Calculated properties

r2SCAN meta-GGA gives N on the O site (site 1 of 4) in Ag3 Ba2 La1 O7 (Pmmm) (7.14% N) a N(E) within ~0.4 eV of E<sub>F</sub> of 0.313 states/eV per atom. MS2 predicts that Hf1 O8 Si2 Sn1 (I-4m2) (remark: doubtful: it includes the strain energy of another functional's geometry) has an enthalpy of formation of -2.63 eV/atom. PBE+U gives V substituting for Zr in cubic BaZrO3 (Pm-3m) (1 in 8) a computed largest E<sub>g</sub> near the Fermi energy of 1.359 eV and a computed gap between the highest occupied and lowest unoccupied levels of 0.000 eV. In experiments on undoped BaZrO3 (cubic perovskite, Pm-3m), the band gap is 5.33 eV. PBE+D3(BJ) predicts that a two-dimensional (2D) nanosheet of Mo1 Re1 S2 Te2 (Cm) (1 layer) has a mean NN distance of 2.494 Å, a thickness between the outermost atoms of 3.623 Å, a unit-cell edge length a of 3.247 Å and a b-axis length of 5.731 Å. DFT-LDA predicts that La on the Sm site in NaCl-type SmO (25% La) has a total spin moment per cell of 18.03 μB and a maximum site-projected spin moment of 6.030 μB. SevenNet-l3i5 (machine-learned potential) predicts that Mo3Re (P4/mmm) has an elastic tensor component C<sub>44</sub> of 95.30 GPa and a Poisson's ratio ν<sub>H</sub> in the Hill approximation of 0.380. DFT (PBE) gives a neutral missing Si atom (site 3 of 4) in C4 Ge1 Si4 Sn1 (P3m1) (30-atom cell) a N(E) within ~0.4 eV of E<sub>F</sub> of 0.239 states/eV per atom. DFT (PBE) predicts that the (0 1 0) surface of Cu1 Pt1 Sn2 (Pnnm) (7.0 Å film) has a N(E) within ~0.2 eV of E<sub>F</sub> of 0.494 states/eV per atom.